First-principles data

r2SCAN+D4 run on BiOF (Pnma) finished: magnetic moment per atom = 0.00 μB/atom